Simulation summary

monoclinic ZrO$_2$ (P21/c) alloyed with Ti at 37.5% of the metal sites, stress-free, one quasi-random Zr20Ti12O64 cell by r2SCAN+rVV10 → density 5.366 g/cm³, effective polar phonon frequency 315 cm-1
ZnInGaO4 (space group R3m), Zr on Ga's site, ordered model, charge +1, no free-carrier scattering, 1e20 defects/cm³, averaged over directions by r2SCAN + T-matrix and Boltzmann transport (remark: this method missed its lab check on dopants that give free carriers; the defect's scattering is probably a little low; the real, disordered material conducts heat much less well; probably a little high, from the phonon mesh) → reduction of the lattice thermal conductivity at 300 K 5.3 %, added thermal resistivity at 300 K 2.3 m K/kW
amorphous In2O3, In atom (bonded to 5 O and 1 H; to 6 O without the defect; 1.96 Å from the defect) at an O vacancy holding two H (charge +2; as one H on metal and a hydroxyl; the missing O was bonded to 4 In; nearest metals In at 2.0 Å, In at 2.1 Å, In at 2.7 Å, In at 2.8 Å and In at 3.8 Å) by HSE06 on r2SCAN geometries (remark: such values missed their lab check, which had only other elements; a learned potential made the glass) → quadrupole coupling C_Q of ¹¹⁵In -227 MHz
Co(SiH$_3$)(CO)⁻ + CO⁺ ion-pair channel of gas-phase Co(SiH$_3$)(CO)$_2$ under electron impact by B2GP-PLYP-D3(BJ)//ωB97X-D3(BJ) (remark: not checked against measurements; a ground state's spin is unsure) → thermochemical threshold energy at 0 K 14.08 eV
amorphous SiO2 with 4.1 OH per nm², band of the wag of CH2 bonded to two C (one mode per cell) at the reacting site after the step O-H* + Si(nPr)Cl3 → O-Si(nPr)Cl2* + HCl, 1.5 nm² cell by DFT (PBEsol) (remark: not checked against measurements; one small patch, and a learned potential made the glass; the product may have lower forms; rough, from few k-points) → infrared intensity (per cell, summed over both in-plane directions) 4.1 km/mol
amorphous In-Ga-Zn oxide (In:Ga:Zn = 2:1:3), O atom (bonded to 1 Ga and 3 Zn; to 1 In, 1 Ga and 2 Zn without the defect; 1.94 Å from the defect) at an O vacancy holding two H (charge +2; as one H on metal and a hydroxyl; the missing O was bonded to 1 In and 3 Zn; nearest metals Zn at 1.7 Å, Zn at 2.2 Å, Zn at 2.2 Å, In at 2.5 Å and Zn at 3.0 Å) by r2SCAN meta-GGA (remark: not checked against measurements; a learned potential made the glass; without the cell's charged background, about 0.2 eV higher per unit of positive charge; with the core hole its sign may differ) → initial-state O 1s binding-energy shift (relative to its element's mean in the defect-free film) 0.43 eV, initial-state O 1s binding-energy shift (relative to the same atom without the defect) -0.28 eV
trigonal LN, tantalum substitutional on niobium (Ta$_{\mathrm{Nb}}$) by DD-RSH-CAM (remark: a further charge may be stable) → lowest stable charge 0.00 e
CH2CN adsorbed on Mo(110) by optB88-vdW//rev-vdW-DF2 (remark: the same calculation in rev-vdW-DF2 missed its lab check) → formation energy (against CH4(g), NH3(g) and H2(g)) 1.13 eV
bare (110)-oriented tungsten surface, ordered monolayer of the alkyne C8H6 (R-C≡CH → RCC* + ½ H2, R = phenyl), 4.72 molecules per nm², 2 per cell by rev-vdW-DF2 (remark: not checked against measurements) → reaction energy per molecule (from the uncoated surface and the gas, negative if favourable) -3.96 eV, reaction energy per area (from the uncoated surface and the gas, negative if favourable) -18.7 eV/nm², work function of the uncoated surface 5.06 eV
polar orthorhombic (Pca21) Hf0.5Zr0.5O2 with Y on 12.5% of the cation sites and compensating vacancies on 3.12% of the O sites, (001) film at -2% biaxial strain, one quasi-random Hf14Zr14Y4O62 cell by r2SCAN+rVV10 → effective coordination number of Y 6.8, mean bond length of Y 2.270 Å, effective coordination number of Hf 6.5, mean bond length of Hf 2.107 Å, effective coordination number of Zr 6.6, mean bond length of Zr 2.129 Å
the gas-phase dissociation SnH2Me2⁻ → SnH2Me + CH3⁻ by ωB97M-V//ωB97X-D3(BJ) (remark: not checked against measurements; the ion is at best metastable) → dissociation energy at 0 K 2.16 eV
WC (space group P-6m2), Mn on W's site, rich limits set by the pure elements or spontaneous vacancies, ignoring other compounds by r2SCAN meta-GGA (remark: not checked against measurements) → solution energy (W-rich, Mn from bulk Mn) 1.59 eV, solution energy (C-rich, Mn from bulk Mn) 1.13 eV
zero-bias junction of w-AlN(0001) with Ta-terminated TaC(111) on both sides, 8 cation planes thick, rock-salt TaC strained to fit the film, abrupt single-domain model by self-consistent HSE06 on r2SCAN+rVV10 geometries (remark: the same calculation in HSE06 missed its lab check; a hybrid is unreliable in the metal) → electron barrier (interface that the polarization points away from) 3.05 eV, electron barrier (interface that the polarization points toward) 1.88 eV, hole barrier (interface that the polarization points away from) 2.60 eV, hole barrier (interface that the polarization points toward) 3.77 eV
SiC (space group P63mc), F on C's site at the C core of the basal 30° Shockley partial, 4H polytype, Burgers vector 1/3⟨1-100⟩, line along ⟨11-20⟩, glide plane (0001), core structure: glide set, with its core atoms paired along the line, one defect per 12.3 Å of line by r2SCAN meta-GGA → distance from F to its nearest atom (in the bulk, charge +1) 1.79 Å, Löwdin charge of F (in the bulk, charge +1) -0.42 e
Co (0001), bare, reaction AcOH → C2H3O2* + H* (by C-H scission; AcOH = acetic acid), 0.84 nm² cell, gas at 10 Pa by transition-state theory on optB88-vdW//r2SCAN+rVV10 (remark: r2SCAN+rVV10 missed its lab check on sticking probabilities; assumes that the H is carried off; with estimated vibrations) → log10 of the net rate per site in s⁻¹, ignoring competing reactions (150 °C) -0.8, log10 of the net rate per site in s⁻¹, ignoring competing reactions (250 °C) -0.6, log10 of the net rate per site in s⁻¹, ignoring competing reactions (350 °C) -0.4, log10 of the net rate per site in s⁻¹, ignoring competing reactions (450 °C) -0.3
polar orthorhombic ZrO$_2$ whose cation sites are 12.5% La and 6.25% Ge, with 3.12% of the O sites vacant to compensate, stress-free, one quasi-random Zr26La4Ge2O62 cell by HSE06 hybrid DFT (remark: not checked against measurements; the polar phase is strongly distorted; a more distorted form of the stress-free polar phase is lower) → calculated band gap (counting any defect levels) 5.09 eV